Simulation summary

Task: estimate the TASK on r2SCAN geometries result for InAlP2 (space group P-4m2) in which Zn replaces 6.25% of the Al atoms (6.8×10²⁰ cm⁻³) (neutral dopants arranged periodically in an ordered alloy, fixed undoped r2SCAN cell, without spin-orbit interaction) (remark: the same calculation in HSE06 missed its lab check; the band edge that is followed isn't the host's outermost in this method).
Answer: computed bandgap shift of the undoped host with the same number of holes and a uniform compensating background 0.032 eV

Task: estimate the LAK on r2SCAN geometries result for InSb (space group F-43m) doped with 4.5×10²⁰ cm⁻³ Te occupying 3.12% of the Sb sublattice (neutral dopants in a periodic supercell, lattice constants fixed at the undoped r2SCAN+rVV10 values, without SOC) (remark: the same calculation in HSE06 missed its lab check).
Answer: computed energy gap change of the dopant-free host with an equal number of excess electrons in a homogeneous neutralizing background -0.005 eV

Q: What does LAK on r2SCAN geometries give for bulk ZnSe (F-43m) in which Al substitutes for 6.25% of the Zn (N_Al = 1.4×10²¹ cm⁻³) (periodically doped with neutral impurities, r2SCAN cell parameters from before doping, excluding SOC) (remark: the same calculation in HSE06 missed its lab check)?
A: The computed energy gap change of the dopant-free host with an equal number of excess electrons in a homogeneous neutralizing background is -0.012 eV.

Q: What does HSE06 on r2SCAN geometries give for wurtzite CdSe (P63mc) with I on 2.78% of the Se sites (4.9×10²⁰ cm⁻³) (periodic array of neutral dopants, at the undoped r2SCAN+rVV10 lattice, no spin-orbit coupling) (remark: this method missed its lab check)?
A: The computed energy gap change of the dopant-free host with an equal number of excess electrons in a homogeneous neutralizing background is -0.058 eV, the absorption-edge blueshift for the pristine host with as many added electrons and a uniform compensating background is 1.222 eV, the optical effective mass m*_opt of the dopant-free host with as many extra electrons and a uniform neutralizing background is 0.312 m_0 and the unscreened plasma energy ħω_p of the undoped host at the same electron density in jellium is 1.47 eV.

Q: What does HSE06 on r2SCAN geometries give for Al_Cd-doped wurtzite CdS (P63mc, 6.25% of Cd sites, 1.2×10²¹ cm⁻³) (neutral dopants in a periodic supercell, lattice constants fixed at the undoped r2SCAN+rVV10 values, without SOC) (remark: this method missed its lab check)?
A: The computed energy gap change of the dopant-free host with an equal number of excess electrons in a homogeneous neutralizing background is -0.145 eV, the absorption-edge blueshift for the pristine host with as many added electrons and a uniform compensating background is 1.536 eV, the optical effective mass m*_opt of the dopant-free host with as many extra electrons and a uniform neutralizing background is 0.469 m_0 and the unscreened plasma energy ħω_p of the undoped host at the same electron density in jellium is 1.92 eV.

Q: What does HSE06 on r2SCAN geometries give for InAlP2 (P-4m2) with Zn on 12.5% of the Al sites (1.4×10²¹ cm⁻³) (ordered alloy, periodic array of neutral dopants, at the undoped r2SCAN lattice, no spin-orbit coupling) (remark: this method missed its lab check)?
A: The computed bandgap shift of the undoped host with the same number of holes and a uniform compensating background is 0.011 eV, the m*_opt (undoped host + jellium, same hole concentration) is 0.664 m_0 and the unscreened plasma energy E_p of the host crystal with the same hole density compensated by jellium instead of dopant ions is 1.68 eV.

Q: What does HSE06 on r2SCAN geometries give for bulk AlP (F-43m) in which S substitutes for 6.25% of the P (N_S = 1.5×10²¹ cm⁻³) (periodically doped with neutral impurities, r2SCAN cell parameters from before doping, excluding SOC) (remark: this method missed its lab check)?
A: The computed energy gap change of the dopant-free host with an equal number of excess electrons in a homogeneous neutralizing background is -0.074 eV, the optical effective mass m*_opt of the dopant-free host with as many extra electrons and a uniform neutralizing background is 0.433 m_0 and the unscreened plasma energy ħω_p of the undoped host at the same electron density in jellium is 2.20 eV.

Q: What does LAK on r2SCAN geometries give for bulk GaP (F-43m) in which S substitutes for 6.25% of the P (N_S = 1.5×10²¹ cm⁻³) (periodically doped with neutral impurities, r2SCAN cell parameters from before doping, excluding SOC) (remark: the same calculation in HSE06 missed its lab check)?
A: The computed energy gap change of the dopant-free host with an equal number of excess electrons in a homogeneous neutralizing background is -0.001 eV.

Q: What does LAK on r2SCAN+rVV10 geometries give for N_S-doped HfS2 (P-3m1) at 5.56% site fraction, 1.7×10²¹ N/cm³ (non-SOC calculation, bulk layered phase, ordered array of charge-neutral dopants, undoped lattice constants from r2SCAN+rVV10) (remark: the same calculation in HSE06 missed its lab check)?
A: The computed bandgap shift of the undoped host with the same number of holes and a uniform compensating background is 0.052 eV, the m*_opt (undoped host + jellium, same hole concentration) is 0.944 m_0 and the unscreened plasma energy E_p of the host crystal with the same hole density compensated by jellium instead of dopant ions is 1.56 eV.

Task: estimate the TASK on r2SCAN geometries result for lanthanum-doped c-SrTiO3 (Pm-3m) (La on 12.5% of Sr sites, 2.1×10²¹ La atoms per cm³) (periodically doped with neutral impurities, r2SCAN cell parameters from before doping, excluding SOC) (remark: the same calculation in HSE06 missed its lab check; forms that distort the whole host were lower).
Answer: computed energy gap change of the dopant-free host with an equal number of excess electrons in a homogeneous neutralizing background 0.203 eV, optical effective mass m*_opt of the dopant-free host with as many extra electrons and a uniform neutralizing background 0.807 m_0 and unscreened plasma energy ħω_p of the undoped host at the same electron density in jellium 1.89 eV

Q: What does TASK on r2SCAN geometries give for Br_S-doped wurtzite CdS (P63mc, 6.25% of S sites, 1.2×10²¹ cm⁻³) (neutral dopants in a periodic supercell, lattice constants fixed at the undoped r2SCAN+rVV10 values, without SOC) (remark: the same calculation in HSE06 missed its lab check)?
A: The computed energy gap change of the dopant-free host with an equal number of excess electrons in a homogeneous neutralizing background is -0.106 eV, the absorption-edge blueshift for the pristine host with as many added electrons and a uniform compensating background is 1.230 eV, the optical effective mass m*_opt of the dopant-free host with as many extra electrons and a uniform neutralizing background is 0.521 m_0 and the unscreened plasma energy ħω_p of the undoped host at the same electron density in jellium is 1.82 eV.

Task: estimate the LAK on r2SCAN geometries result for InAs (space group F-43m) doped with 5.6×10²⁰ cm⁻³ Hg occupying 3.12% of the In sublattice (neutral dopants in a periodic supercell, lattice constants fixed at the undoped r2SCAN+rVV10 values, without SOC) (remark: the same calculation in HSE06 missed its lab check).
Answer: computed bandgap shift of the undoped host with the same number of holes and a uniform compensating background 0.005 eV, shift of the absorption edge to higher energy in the dopant-free host with the same number of holes in jellium 0.357 eV, m*_opt (undoped host + jellium, same hole concentration) 0.492 m_0 and unscreened plasma energy E_p of the host crystal with the same hole density compensated by jellium instead of dopant ions 1.25 eV

Task: estimate the LAK on r2SCAN geometries result for GaP (space group F-43m) doped with 3.9×10²⁰ cm⁻³ C occupying 1.56% of the P sublattice (periodically doped with neutral impurities, r2SCAN cell parameters from before doping, excluding SOC) (remark: the same calculation in HSE06 missed its lab check).
Answer: computed bandgap shift of the undoped host with the same number of holes and a uniform compensating background 0.011 eV, m*_opt (undoped host + jellium, same hole concentration) 0.474 m_0 and unscreened plasma energy E_p of the host crystal with the same hole density compensated by jellium instead of dopant ions 1.06 eV

Q: What does TASK on r2SCAN geometries give for Si3Ge (space group P-4m2) in which Bi replaces 1.04% of the Si atoms (3.8×10²⁰ cm⁻³) (chemically ordered alloy, supercell of neutral dopants, mm2 dopant site with 2 Si and 2 Ge nearest neighbors, lattice constants from undoped r2SCAN, SOC not included) (remark: the same calculation in HSE06 missed its lab check; another form is close in energy, and other methods may prefer it)?
A: The computed energy gap change of the dopant-free host with an equal number of excess electrons in a homogeneous neutralizing background is -0.014 eV.

Task: estimate the TASK on r2SCAN geometries result for GaAlAs2 (space group P-4m2) in which Mg replaces 3.12% of the Ga atoms (3.4×10²⁰ cm⁻³) (neutral dopants arranged periodically in an ordered alloy, fixed undoped r2SCAN cell, without spin-orbit interaction) (remark: the same calculation in HSE06 missed its lab check).
Answer: computed bandgap shift of the undoped host with the same number of holes and a uniform compensating background 0.007 eV, m*_opt (undoped host + jellium, same hole concentration) 0.465 m_0 and unscreened plasma energy E_p of the host crystal with the same hole density compensated by jellium instead of dopant ions 1.01 eV

Task: estimate the r2SCAN meta-GGA result for GaP (F-43m) with Si on 6.25% of the Ga sites (1.5×10²¹ cm⁻³) (periodic array of neutral dopants, at the undoped r2SCAN lattice, no spin-orbit coupling) (remark: the same calculation in HSE06 missed its lab check).
Answer: computed energy gap change of the dopant-free host with an equal number of excess electrons in a homogeneous neutralizing background -0.019 eV

Task: estimate the TASK on r2SCAN geometries result for bulk AlAs (F-43m) in which Te substitutes for 6.25% of the As (N_Te = 1.4×10²¹ cm⁻³) (periodically doped with neutral impurities, r2SCAN cell parameters from before doping, excluding SOC) (remark: the same calculation in HSE06 missed its lab check).
Answer: computed energy gap change of the dopant-free host with an equal number of excess electrons in a homogeneous neutralizing background -0.101 eV, optical effective mass m*_opt of the dopant-free host with as many extra electrons and a uniform neutralizing background 0.408 m_0 and unscreened plasma energy ħω_p of the undoped host at the same electron density in jellium 2.15 eV

Q: What does LAK on r2SCAN geometries give for Si-substituted R3m InGaZnO4 (Zn-site fraction 4%, dopant density 4.9×10²⁰ cm⁻³) (ordered uncharged dopants of point symmetry m, crystal with separate gallium and zinc layers, r2SCAN-optimized lattice of the undoped material, spin-orbit effects ignored) (remark: the same calculation in HSE06 missed its lab check)?
A: The computed energy gap change of the dopant-free host with an equal number of excess electrons in a homogeneous neutralizing background is 0.012 eV, the absorption-edge blueshift for the pristine host with as many added electrons and a uniform compensating background is 1.133 eV, the optical effective mass m*_opt of the dopant-free host with as many extra electrons and a uniform neutralizing background is 0.415 m_0 and the unscreened plasma energy ħω_p of the undoped host at the same electron density in jellium is 1.81 eV.

Q: What does HSE06 on r2SCAN geometries give for Si3Ge (P-4m2) with Zn on 2.08% of the Si sites (7.5×10²⁰ cm⁻³) (ordered alloy, periodic array of neutral dopants, site beside 2 Si and 2 Ge, at the undoped r2SCAN lattice, site symmetry mm2, no spin-orbit coupling) (remark: this method missed its lab check; another form is close in energy, and other methods may prefer it)?
A: The computed bandgap shift of the undoped host with the same number of holes and a uniform compensating background is -0.019 eV, the m*_opt (undoped host + jellium, same hole concentration) is 0.371 m_0 and the unscreened plasma energy E_p of the host crystal with the same hole density compensated by jellium instead of dopant ions is 2.37 eV.

Task: estimate the r2SCAN meta-GGA result for Y-substituted cubic SrTiO3 (Pm-3m) ([Y] = 6.2×10²⁰ cm⁻³, 3.7% of Sr sites) (periodically doped with neutral impurities, r2SCAN cell parameters from before doping, excluding SOC) (remark: the same calculation in HSE06 missed its lab check; forms that distort the whole host were lower).
Answer: computed energy gap change of the dopant-free host with an equal number of excess electrons in a homogeneous neutralizing background 0.052 eV, optical effective mass m*_opt of the dopant-free host with as many extra electrons and a uniform neutralizing background 0.717 m_0 and unscreened plasma energy ħω_p of the undoped host at the same electron density in jellium 1.09 eV